Simulation summary

Task: estimate the HSE06 hybrid DFT result for Sr on La's site next to interstitial H in rhombohedral LaAlO3 in R-3c (in its lowest form at each charge) (remark: rough, as the host's stress is far from linear; depends on the cell's size; not checked against measurements).
Answer: minimum principal component of the elastic dipole tensor for q = 0 (positive = expansive) -9.0 eV, intermediate eigenvalue of the elastic dipole tensor in charge state 0 (positive for lattice expansion) 2.6 eV and elastic dipole tensor, max. principal value (q = 0, > 0 for expansion) 19.0 eV

Task: estimate the RPBE result for hydrogen grain-boundary diffusion along the CSL Σ5 (310)[001] symmetric tilt boundary in face-centred cubic copper (remark: the same calculation in r2SCAN missed its lab check).
Answer: substitutional H energy relative to the most stable H site there 0.50 eV and energy difference between interstitial H and the most stable state of H there 0.00 eV

Task: estimate the rev-vdW-DF2 result for Ni(CH$_2$CHCH$_2$)$_2$ adsorbed on the Al/Ni-terminated (110) surface of NiAl precovered with Al at 12.8 nm⁻² (surface cell area 0.94 nm²) (remark: the surface itself rearranges).
Answer: net adsorbate charge (Bader partitioning of the electron density) -2.42 e, adsorption-induced work function change -0.49 eV and highest harmonic vibrational frequency of the adsorbate 3135 cm-1

Q: What does DD-PBE0 on HSE06 geometries give for a complex of La at the Hf position and La at the Hf position in hafnon (HfSiO$_4$) (charge 0, spin 1, about C1 symmetry, nucleus: Si with 4 O at 1.59 to 1.65 Å, 1.65 Å from the atom with the most spin) (remark: the defect's images may have set the spin's place)?
A: The Voronoi spin population of the atom is -0.009 electrons.

Q: What does r2SCAN meta-GGA give for a suspended (10-10)-oriented film, 0.44 nm in thickness, of Pd$_2$Al$_3$ in P-3m1 (4-atomic-layer slab, Al termination on both surfaces, 300 K, current ∥ [0001]) (remark: not checked against measurements; very sensitive to the Fermi level)?
A: The Sharvin conductance per unit width is 1.09 G₀/nm, the ballistic electrical conductance divided by cross-section area is 0.193 ×10¹⁵ S/m², the Sharvin conductance per unit area relative to the bulk value is 0.444 and the electrical conductivity normalized to the bulk value for the same constant relaxation time is 0.217.

Q: What does r2SCAN meta-GGA give for In migration by the interstitial mechanism in TaN in P-62m?
A: The QTAIM charge of In in the ground-state configuration is -0.58 e, the magnetic moment of the indium atom in the minimum-energy configuration is 0.01 μB, the ground-state relaxation volume is 26.2 Å³, the shortest In-Ta distance in the lowest-energy state is 2.41 Å and the shortest In-N distance in the lowest-energy state is 2.80 Å.

Task: estimate the HSE06 hybrid DFT result for C_O with added F near the a-SiO$_2$/a-InGaZnO$_4$ interface (5.4 angstroms inside the InGaZnO$_4$ (amorphous) from interface 1) (remark: one site in one model; includes a wider rearrangement of the stack; a lower state of another sort isn't counted; an unsure charge correction; not checked against measurements).
Answer: E$_{bind}$ of F (isolated-atom reference, positive = stable against loss of the atom), E$_F$ at the amorphous InGaZnO$_4$ VBM 3.38 eV and F binding energy with E$_F$ at midgap of a-InGaZnO$_4$ (free-atom reference, positive = bound) 4.69 eV

Q: What does binary-encounter-Bethe (BEB) theory on G0W0 levels//ωB97X-D3(BJ) give for gaseous CaMe2 (name: dimethylcalcium) (remark: not checked against measurements)?
A: The electron energy at which the ionization cross section peaks is 56 eV.

Q: What does r2SCAN on r2SCAN+rVV10 geometries give for reacted MoO2Cl2 (inserted into a surface Ge-Ge bond) on 2×1-reconstructed Ge(100) slab with both atoms of every dimer singly H-terminated (θ = 0.78 nm⁻²) (remark: other products may be lower)?
A: The change in the vacuum energy level from the adsorbate-free to the adsorbate-covered surface is 0.73 eV.

Q: What does HSE06 ΔSCF on r2SCAN geometries give for a missing Se atom in ZnSe (charge 0, atom: Zn with 3 Se at 2.52 to 2.60 Å and 2 Zn at 2.92 to 2.93 Å, 1.9 Å from the defect) (remark: such values missed their lab check, which had only other elements)?
A: The ΔBE(Zn 2p) vs. defect-free bulk is 0.05 eV.

Q: What does rev-vdW-DF2//r2SCAN+rVV10 give for the etch step (*Si)2(*SiF)SiF → the surface without it + SiF2(g) (SiF2 leaving, with its neighbour's F; doped with P; P in place of a subsurface Si, two bonds from the site) on Si(100)-(2×1), with one F on each dimer atom (1.18 nm² cell) (remark: r2SCAN+rVV10 missed its lab check on desorption; for the first to leave a perfect terrace; for very heavy doping, and the dopant's effect is uncertain by about 0.1 eV)?
A: The desorption energy E$_{des}$ of the volatile product is 0.44 eV.

Q: What does r2SCAN+rVV10 give for one triplet O2 molecule in a-Al$_2$O$_3$ (most stable site in a single supercell, center 2.47 Å from the nearest unperturbed host atom, shortest guest–host distance d(O–Al) = 2.40 Å, static) (remark: a learned potential made the glass; the search can miss sites where the gas takes an electron or reacts)?
A: The maximum guest harmonic frequency in the frozen-host approximation is 1560 cm-1, the 2nd highest harmonic normal-mode frequency of the gas species with the glass network fixed is 290 cm-1, the 3rd highest guest harmonic frequency in the frozen-host approximation is 240 cm-1, the 4th highest harmonic normal-mode frequency of the gas species with the glass network fixed is 210 cm-1, the 5th highest harmonic normal-mode frequency of the gas species with the glass network fixed is 170 cm-1 and the 6th highest harmonic normal-mode frequency of the gas species with the glass network fixed is 110 cm-1.

Q: What does DFT (PBEsol) give for antipolar orthorhombic (Pbca) HfO2 with Ce on 12.5% of the cation sites (clamped to the polar phase's (111) plane at -2% biaxial strain, in its own lowest orientation, one quasi-random Hf28Ce4O64 cell) (remark: not checked against measurements)?
A: The total energy relative to the ferroelectric orthorhombic (Pca2_1) film is -11.3 meV per formula unit.

Q: What does one-shot HSE06 on r2SCAN+rVV10 orbitals and geometries give for a free-standing (111) film of 6 cation layers cut from polar orthorhombic (Pca21) HfO2 (polar axis c, 1×2 cell, with 2 × (OH⁻ added on the positive face and H⁺ added on the negative face), doped with 2 Al for Hf and 1 O vacancy per 90 Å² cell, dopants in the outermost cation layer at the polarization's negative face) (remark: the same calculation in r2SCAN+rVV10 missed its lab check; includes a lasting rearrangement of the host)?
A: The dopant site energy relative to the mid-film position (negative = more stable) is -1.113 eV per Al.

Q: What does DD-r2SCAN give for Pd at the Zn position in ZnO (most favourable atomic arrangement for each defect charge) (remark: not checked against measurements)?
A: The minimum principal component of the elastic dipole tensor for q = 0 (positive = expansive) is 3.1 eV, the intermediate eigenvalue of the elastic dipole tensor in charge state 0 (positive for lattice expansion) is 4.2 eV and the elastic dipole tensor, max. principal value (q = 0, > 0 for expansion) is 8.6 eV.

Task: estimate the PBEsol on HSE06 geometries result for a complex of B at the Mg position and N at the O position in MgO (charge -1, spin 1/2, about Cs symmetry, nucleus: O with 5 Mg at 1.97 to 2.05 Å, 2.89 Å from the atom with the most spin) (remark: this charge is never the stable one).
Answer: ¹⁷O isotropic hyperfine coupling constant -40.4 MHz, anisotropic part b of the ¹⁷O hyperfine interaction (A∥ = a$_{iso}$ + 2b) -3.97 MHz, ¹⁷O quadrupolar coupling constant C$_Q$ 1.40 MHz and Voronoi spin population of the atom 0.039 electrons

Task: estimate the RPBE//r2SCAN+rVV10 result for the etch step (*O)2Si(OH)2 + H2O(g) → (*O)Si(OH)3 + *OH (H2O breaking the Si-O back bond, with a neighbouring group of the surface as the proton's relay; once the site has reacted with 1 H2O) on a-SiO$_2$ (1.4 free OH nm⁻²) (Si site with initial Si-O bond lengths of 1.61, 1.63, 1.63 and 1.64 Å, cleavage of the 1.63 Å bond, 1.45 nm² surface cell) (remark: r2SCAN+rVV10 missed its lab check on barriers; a higher saddle may lie on the way; one patch of a glass that a learned potential made; one site of one small amorphous model; other bonds change too; the saddle covers only a later part of the step; the surface is metastable, as it has a lower form).
Answer: energy barrier from the adsorbed reactants to the transition state 2.33 eV and relative TS energy (separated reactants = 0) 2.20 eV

Task: estimate the rev-vdW-DF2 result for Mg substituting for one Si atom at a depth of 5.0 Å in Ni/Si-terminated NiSi(010) (crystal axes b, a, c in order of increasing length) (remark: this method missed its lab check on pure metals).
Answer: substitution energy E$_{sub}$ (Mg on the Si site, elemental solid reference states) 0.75 eV

Task: estimate the r2SCAN with a full core hole result for an O atom (neighbours Ga at 1.88 Å (which has 5 O), Zn at 1.96 Å (5 O), Zn at 2.00 Å (4 O), Zn at 2.13 Å (5 O)) in amorphous ternary oxide containing gallium and zinc in a mole ratio of 1 to 1 (defect-free quenched configuration #3, spectral broadening 1 eV, measured ZnO peak used as the energy calibration standard) (remark: not checked against measurements; a learned potential made the glass).
Answer: O K-edge absorption intensity at the top of peak 1 of 2 (as a cross section) 1.19 Mb and absolute height of the 2nd of 2 peaks in the oxygen K-edge absorption spectrum 0.86 Mb

Q: What does r2SCAN meta-GGA give for oxygen grain-boundary diffusion along the CSL Σ5 (310)[001] symmetric tilt boundary in face-centred cubic iridium (remark: this method missed its lab check)?
A: The E$_{seg}$ relative to the most stable bulk Ir site (negative = bound) is -1.50 eV.

Q: What does rev-vdW-DF2 give for MoI$_4$* → MoI$_3$* + I* on Mo(110) precovered with 10.7 H/nm² (surface cell area 1.12 nm²) (remark: this method missed its lab check on clean surfaces' barriers; it may split as it lands; the barrier may be too high, as the path starts above the reactants' lowest state)?
A: The activation energy (E$_a$) relative to the adsorbed reactant state is 0.80 eV.

Task: estimate the HSE06 hybrid DFT result for Mg on Al's site next to O on N's site in wurtzite AlN in P63mc (charge +1, spin 1/2, about Cs symmetry, nucleus: Al with 4 N at 1.89 Å, 2.89 Å from the atom with the most spin) (remark: rough, as it's sensitive to the k-mesh; the isotropic part lacks core polarization).
Answer: isotropic ²⁷Al HFCC 8.22 MHz and ²⁷Al dipolar hyperfine coupling b (A$_∥$ = a$_{iso}$ + 2b) 0.44 MHz

Q: What does r2SCAN ΔSCF on r2SCAN+rVV10 geometries give for a Cl atom (in Cl3Hf; bonded to Hf, and to Ga of the surface; one of 2 alike) of reacted HfCl4 (split into Cl3Hf (on Ga and O) and Cl (on Ga)) on clean (010) surface of β-Ga$_2$O$_3$ (θ = 0.73 nm⁻²) (remark: its lab check passed, but had no case like this; the surface is metastable, as it has a lower form; other products may be lower)?
A: The Cl 2p3/2 binding energy (referenced to the vacuum level of the adsorbate-free surface, calibrated to one measured line) is 204.71 eV.

Task: estimate the HSE06 on r2SCAN geometries result for an O atom (bonded to 1 In and 3 Zn; 3.13 Å from the defect) at an O vacancy (charge 0; the missing O was bonded to 1 In and 2 Zn; nearest metals Zn at 1.6 Å, Zn at 1.6 Å, In at 1.9 Å, Zn at 3.3 Å and Zn at 3.4 Å) in amorphous In-Zn oxide (In:Zn = 1:2) (remark: such values missed their lab check; a learned potential made the glass; the sign means little, as η is near 1).
Answer: electric quadrupole coupling constant C_Q of the O-17 nucleus -3.07 MHz